First-principles data

GGA-PBEsol gives diffusion of the Al self-interstitial along the (112)[1-10] symmetric tilt grain boundary in θ-CuAl2 (remark: not checked against measurements; the defect's lowest form includes an antisite, and might come apart; a path might leave an antisite behind; may depend on the cell's width) a diffusion barrier along [11-1] of 1.07 eV, a migration barrier along the easiest direction, referenced to bulk of 0.20 eV and a migration barrier in the easiest direction minus the bulk's, plus the segregation energy of -0.90 eV.

PBEsol on r2SCAN geometries predicts that ruthenium diffusion by exchange with a vacancy in IrSi in Pnma (Ir sublattice, paired with V_Ir, lattice parameters b < a < c) (remark: not checked against measurements; an upper bound; activation energies built on it missed their lab check) has a migration barrier within the (100) plane of 2.96 eV, an upper bound on the migration barrier for three-dimensional diffusion of 3.24 eV and a highest saddle-point energy for solute jumps, relative to the most stable solute–vacancy pair of 2.82 eV.

r²SCAN predicts that hafnium diffusion by exchange with a vacancy in RuSi in Pm-3m (substituting for Ru, as a complex with a vacant Ru site) (remark: not checked against measurements; an upper bound; activation energies built on it missed their lab check) has a migration energy for three-dimensional diffusion of 3.38 eV and a highest saddle-point energy for solute jumps, relative to the most stable solute–vacancy pair of 2.91 eV.

RPBE gives diffusion of the interstitial H along the coincidence interface of NiAl(110) with Si-terminated 3C-SiC(111) (matched at 10:14 surface cells, rotated by 10.9°, SiC strained by 1.4% and -0.6%) (remark: the same calculation in r2SCAN missed its lab check; an idealized interface) a diffusion barrier along [001] of 0.59 eV, a diffusion barrier along [1-10] of 0.64 eV, a migration barrier along the easiest direction, referenced to bulk of 0.09 eV and a migration barrier in the easiest direction minus the bulk's, plus the segregation energy of -0.48 eV.

r²SCAN predicts that Pt(i) diffusion in TiSi in Pnma (a > c > b) (remark: not checked against measurements) has a diffusion barrier along [010] of 1.76 eV, a migration energy for three-dimensional diffusion of 1.96 eV, a formation energy of the highest transition state for Pt migration, referenced to bulk Pt of 4.69 eV, a true interstitial energy above the ground-state configuration on a host lattice site of 0.02 eV and an E_m for the direct interstitial mechanism, solute never residing on a host site of 1.75 eV.

RPBE on r2SCAN geometries gives lithium diffusion by exchange with a vacancy in AlIr in Pm-3m (substituting for Ir, as a complex with a vacant Ir site) (remark: not checked against measurements; an upper bound; activation energies built on it missed their lab check) a migration energy for three-dimensional diffusion of 4.28 eV and a highest saddle-point energy for solute jumps, relative to the most stable solute–vacancy pair of 1.63 eV.

GGA-PBEsol gives diffusion of the pair of substitutional P and a vacancy on Si sites along the coincidence interface of tetragonal MoSi2(110) with N-terminated TiN(111) (periodic interface cell with 4:9 surface cells, 0.1° between the lattices, TiN strain 0.9% × 0.6%) (remark: the same calculation in r2SCAN missed its lab check; an idealized interface) a diffusion barrier along [-111] of 1.86 eV, an in-plane diffusion barrier normal to [-111] of 1.86 eV, a migration barrier along the easiest direction, referenced to bulk of 1.03 eV and a migration barrier in the easiest direction minus the bulk's, plus the segregation energy of 0.10 eV.

RPBE on r2SCAN geometries gives Cr migration by the vacancy mechanism in HfN in Fm-3m (on Hf's site, paired with a vacancy of Hf) (remark: not checked against measurements; activation energies built on it missed their lab check) a migration energy for three-dimensional diffusion of 3.12 eV and a highest saddle-point energy for solute jumps, relative to the most stable solute–vacancy pair of 1.48 eV.

r²SCAN gives molybdenum diffusion by exchange with a vacancy in Al2Au in Fm-3m (substituting for Al, as a complex with a vacant Al site) (remark: not checked against measurements; activation energies built on it missed their lab check) a migration energy for three-dimensional diffusion of 2.16 eV and a highest saddle-point energy for solute jumps, relative to the most stable solute–vacancy pair of 2.16 eV.

HSE predicts that N(i) diffusion in GaAs (path: the lowest for long-range travel, charge -1) has a diffusion barrier of 1.72 eV.

r²SCAN gives gold diffusion by exchange with a vacancy in MoC in P-6m2 (substituting for C, as a complex with a vacant C site) (remark: not checked against measurements; an upper bound; activation energies built on it missed their lab check) a migration barrier within the (001) plane of 3.26 eV, an upper bound on the migration barrier for three-dimensional diffusion of 4.30 eV and a highest saddle-point energy for solute jumps, relative to the most stable solute–vacancy pair of 1.90 eV.

RPBE on r2SCAN geometries predicts that antimony diffusion by exchange with a vacancy in Ag in Fm-3m (substituting for Ag, as a complex with a vacant Ag site) (remark: not checked against measurements) has a migration energy for three-dimensional diffusion of 0.55 eV, a highest saddle-point energy for solute jumps, relative to the most stable solute–vacancy pair of 0.48 eV and a solute–vacancy binding energy (positive = attractive) of 0.16 eV.

optB86b-vdW on r2SCAN geometries predicts that La migration by the vacancy mechanism in NbSi2 in P6222 (on Si's site, paired with a vacancy of Si) (remark: not checked against measurements; activation energies built on it missed their lab check) has a diffusion barrier along [001] of 2.42 eV, an upper bound on the migration barrier for three-dimensional diffusion of 2.92 eV and a highest saddle-point energy for solute jumps, relative to the most stable solute–vacancy pair of 2.42 eV.

r²SCAN predicts that diffusion of the pair of substitutional Sn and a vacancy on Si sites in bulk C11b WSi2 (remark: not checked against measurements) has a migration barrier E_m of 0.94 eV.

r²SCAN predicts that W(i) diffusion in ZrSi2 in Cmcm (with b the longest axis and c the shortest) (remark: not checked against measurements) has a migration barrier within the (010) plane of 3.38 eV, an upper bound on the migration barrier for three-dimensional diffusion of 5.93 eV and a formation energy of the highest transition state for W migration, referenced to bulk W of 5.27 eV.

RPBE on r2SCAN geometries gives Zn(i) diffusion in Nb4N3 in I4/mmm (remark: not checked against measurements; a lower path may be missing) a migration barrier within the (001) plane of 3.45 eV, an upper bound on the migration barrier for three-dimensional diffusion of 4.13 eV and a formation energy of the highest transition state for Zn migration, referenced to bulk Zn of 7.13 eV.